Simulation summary

| Formula | System | Theory | Remark | ¹⁷O Fermi contact term [MHz] | Smallest-magnitude ¹⁷O A-tensor principal component [MHz] | Intermediate-magnitude ¹⁷O A-tensor principal component [MHz] | Oxygen-17 principal hyperfine parameter A of largest magnitude [MHz] |
|---|---|---|---|---|---|---|---|
| amorphous indium gallium zinc oxide with an atomic ratio of In:Ga:Zn = 2:1:1 | O atom (neighbours Ga at 2.08 Å (which has 4 O), In at 2.10 Å (5 O), In at 2.14 Å (5 O), In at 2.35 Å (6 O); 2.44 Å from the defect) at an O vacancy holding two H (charge +1; as two H on metals; the missing O was bonded to 1 In, 1 Ga and 1 Zn; nearest metals Zn at 1.7 Å, Ga at 2.0 Å, In at 2.3 Å, Ga at 2.8 Å and Zn at 3.6 Å) | HSE06 on r2SCAN geometries | a learned potential made the glass; the structure isn't a minimum in HSE06; this form is never the stable one in HSE06 | -19.7 | -8.8 | -8.9 | -41.4 |
| amorphous InGaZnO4 of low density (4.75 g/cm³) | O atom (neighbours Ga at 1.80 Å (which has 4 O), In at 2.16 Å (5 O), In at 2.25 Å (4 O); 3.26 Å from the defect) at an O vacancy (charge +1; the missing O was bonded to 1 In and 2 Zn; nearest metals In at 1.9 Å, Zn at 2.4 Å, Zn at 2.7 Å, Ga at 3.2 Å and Ga at 3.4 Å) | r2SCAN | not checked against measurements; a learned potential made the glass; this form is never the stable one in HSE06 | -63.0 | -51.9 | -52.5 | -84.6 |
| amorphous Ga₂O₃ (a-Ga₂O₃) | O atom (neighbours Ga at 2.11 Å (which has 5 O), Ga at 2.13 Å (5 O), Ga at 2.24 Å (6 O); H at 0.979 Å; 0.98 Å from the defect) at interstitial H (charge 0; as a hydroxyl; nearest metals Ga at 2.2 Å, Ga at 2.6 Å, Ga at 2.7 Å, Ga at 2.7 Å and Ga at 2.7 Å) | LAK on r2SCAN geometries | not checked against measurements; a learned potential made the glass; this form is never the stable one in HSE06 | -39.2 | -27.8 | -28.1 | -61.8 |
| amorphous oxide of Ga and Zn in the atomic ratio 1:2 | O atom (neighbours Ga at 1.90 Å (which has 3 O), Zn at 1.97 Å (4 O), Zn at 2.02 Å (4 O), Zn at 2.05 Å (4 O); 2.77 Å from the defect) at an O vacancy (charge +1; the missing O was bonded to 1 Ga and 3 Zn; nearest metals Ga at 1.7 Å, Zn at 1.8 Å, Zn at 2.6 Å, Zn at 2.6 Å and Zn at 3.5 Å) | r2SCAN | not checked against measurements; a learned potential made the glass; this form is never the stable one in HSE06 | -62.0 | -49.8 | -50.0 | -86.1 |
| amorphous indium gallium zinc oxide with an atomic ratio of In:Ga:Zn = 4:1:1 | O atom (neighbours Ga at 1.85 Å (which has 4 O), Zn at 1.97 Å (4 O), Zn at 2.05 Å (4 O), Zn at 2.24 Å (4 O); H at 1.86 Å; 1.87 Å from the defect) at interstitial H (charge 0; as H on metal; nearest metals Zn at 1.8 Å, Zn at 2.3 Å, Zn at 2.3 Å, Ga at 2.3 Å and Ga at 2.5 Å) | r2SCAN | a learned potential made the glass; the structure isn't a minimum in HSE06; this form is never the stable one in HSE06 | -74.0 | -42.0 | -42.0 | -139 |
| amorphous oxide of Ga and Zn in the atomic ratio 1:1 | O atom (neighbours Ga at 1.84 Å (which has 4 O), Zn at 1.86 Å (3 O), Zn at 1.87 Å (4 O); 2.8 Å from the defect) at interstitial H (charge 0; as H on metal; nearest metals Zn at 1.8 Å, Zn at 1.9 Å, Zn at 3.0 Å, Ga at 3.2 Å and Zn at 3.3 Å) | r2SCAN | a learned potential made the glass; the structure isn't a minimum in HSE06; this form is never the stable one in HSE06 | -14.0 | 2.4 | 2.5 | -46.8 |
| amorphous indium gallium zinc oxide with an atomic ratio of In:Ga:Zn = 1:4:1 | O atom (neighbours Ga at 1.90 Å (which has 4 O), Ga at 1.91 Å (4 O), In at 2.25 Å (4 O), Zn at 2.48 Å (5 O); 3.08 Å from the defect) at an O vacancy (charge +1; the missing O was bonded to 1 In and 1 Ga; nearest metals Ga at 1.9 Å, In at 1.9 Å, Ga at 2.7 Å, Zn at 3.0 Å and Ga at 3.6 Å) | HSE06 on r2SCAN geometries | not checked against measurements; a learned potential made the glass; this form is never the stable one in HSE06 | -66.9 | -53.4 | -53.8 | -93.4 |
| amorphous indium gallium zinc oxide with an atomic ratio of In:Ga:Zn = 1:3:2 | O atom (neighbours Ga at 1.81 Å (which has 4 O), Ga at 1.84 Å (4 O), Zn at 1.97 Å (4 O); 2.55 Å from the defect) at interstitial H (charge 0; as H on metal; nearest metals Zn at 1.7 Å, Ga at 2.8 Å, Ga at 2.8 Å, Zn at 3.0 Å and Zn at 3.1 Å) | r2SCAN | a learned potential made the glass; the structure isn't a minimum in HSE06; this form is never the stable one in HSE06 | -56.2 | -47.0 | -47.1 | -74.6 |
| amorphous oxide of In and Ga in the atomic ratio 1:2 | O atom (neighbours Ga at 1.89 Å (which has 3 O), Ga at 1.93 Å (4 O), Ga at 2.09 Å (5 O), In at 2.35 Å (6 O); 3.69 Å from the defect) at an O vacancy holding one H (charge 0; as H on metal; the missing O was bonded to 2 Ga; nearest metals Ga at 1.6 Å, Ga at 1.9 Å, Ga at 2.6 Å, In at 3.2 Å and Ga at 3.5 Å) | r2SCAN | not checked against measurements; a learned potential made the glass; it may ionize in a larger cell; this form is never the stable one in HSE06 | -61.5 | -51.1 | -51.3 | -82.2 |
| amorphous In-Ga-Zn oxide (In:Ga:Zn = 3:1:1) | O atom (neighbours Ga at 1.85 Å (which has 5 O), Zn at 2.06 Å (5 O), In at 2.11 Å (4 O), In at 2.20 Å (6 O); 3.52 Å from the defect) at an O vacancy holding one H (charge 0; as H on metal; the missing O was bonded to 3 In; nearest metals In at 2.0 Å, In at 2.1 Å, In at 2.1 Å, Ga at 3.5 Å and In at 3.8 Å) | HSE06 on r2SCAN geometries | not checked against measurements; a learned potential made the glass; it may ionize in a larger cell; this form is never the stable one in HSE06 | -108 | -91.0 | -92.0 | -140 |
| amorphous In-Ga oxide (In:Ga = 1:5) | O atom (neighbours Ga at 1.88 Å (which has 3 O), Ga at 1.89 Å (4 O), In at 2.19 Å (5 O); 2.31 Å from the defect) at an O vacancy holding one H (charge 0; as H on metal; the missing O was bonded to 1 In and 3 Ga; nearest metals Ga at 1.9 Å, Ga at 2.1 Å, In at 2.3 Å, Ga at 2.3 Å and In at 3.5 Å) | HSE06 on r2SCAN geometries | not checked against measurements; a learned potential made the glass; it may ionize in a larger cell; this form is never the stable one in HSE06 | -74.0 | -65.4 | -65.9 | -90.7 |
| amorphous In-Zn oxide (In:Zn = 1:3) | O atom (neighbours Zn at 1.94 Å (which has 3 O), Zn at 1.94 Å (4 O), Zn at 2.01 Å (5 O), Zn at 2.18 Å (5 O); 2.71 Å from the defect) at an O vacancy holding two H (charge +1; as two H on metals; the missing O was bonded to 1 In and 3 Zn; nearest metals Zn at 1.9 Å, Zn at 2.1 Å, Zn at 2.2 Å, In at 2.4 Å and Zn at 3.0 Å) | HSE06 on r2SCAN geometries | a learned potential made the glass; the structure isn't a minimum in HSE06; this form is never the stable one in HSE06 | -5.4 | 9.0 | 9.2 | -34.4 |
| amorphous indium gallium zinc oxide with an atomic ratio of In:Ga:Zn = 2:1:2 | O atom (neighbours Zn at 2.03 Å (which has 4 O), In at 2.18 Å (5 O), In at 2.19 Å (5 O), In at 2.21 Å (5 O); 2.37 Å from the defect) at an O vacancy holding two H (charge +1; as two H on metals; the missing O was bonded to 3 In and 1 Zn; nearest metals In at 2.0 Å, Zn at 2.1 Å, In at 2.3 Å, In at 2.5 Å and Zn at 3.6 Å) | LAK on r2SCAN geometries | a learned potential made the glass; the structure isn't a minimum in HSE06; this form is never the stable one in HSE06 | -26.9 | -12.8 | -13.0 | -54.7 |
| amorphous indium gallium zinc oxide with an atomic ratio of In:Ga:Zn = 3:2:1 | O atom (neighbours Ga at 1.86 Å (which has 3 O), In at 2.05 Å (6 O), In at 2.26 Å (6 O); 3.06 Å from the defect) at an O vacancy holding two H (charge +1; as H2; the missing O was bonded to 2 In, 1 Ga and 1 Zn; nearest metals Ga at 2.0 Å, Zn at 2.6 Å, In at 2.8 Å, In at 3.1 Å and In at 3.6 Å) | HSE06 on r2SCAN geometries | not checked against measurements; a learned potential made the glass; it may ionize in a larger cell; this form is never the stable one in HSE06 | -74.7 | -65.1 | -65.6 | -93.5 |
| amorphous indium gallium zinc oxide with an atomic ratio of In:Ga:Zn = 1:1:2 | O atom (neighbours Zn at 1.95 Å (which has 4 O), In at 2.18 Å (4 O), In at 2.19 Å (6 O), In at 2.23 Å (5 O); 2.85 Å from the defect) at an O vacancy (charge +1; the missing O was bonded to 2 In and 2 Zn; nearest metals Zn at 1.9 Å, In at 2.0 Å, In at 2.5 Å, Zn at 3.0 Å and Ga at 3.4 Å) | r2SCAN | not checked against measurements; a learned potential made the glass; this form is never the stable one in HSE06 | -57.6 | -48.1 | -48.2 | -76.5 |
| amorphous indium gallium zinc oxide with an atomic ratio of In:Ga:Zn = 5:1:6 | O atom (neighbours Ga at 1.86 Å (which has 3 O), Zn at 1.98 Å (4 O), Zn at 2.19 Å (4 O), In at 2.19 Å (5 O); 2.81 Å from the defect) at an O vacancy (charge +1; the missing O was bonded to 1 In, 1 Ga and 2 Zn; nearest metals Ga at 1.7 Å, Zn at 1.8 Å, Zn at 2.0 Å, In at 2.6 Å and Zn at 3.3 Å) | HSE06 on r2SCAN geometries | not checked against measurements; a learned potential made the glass; this form is never the stable one in HSE06 | -26.4 | -16.8 | -17.1 | -45.2 |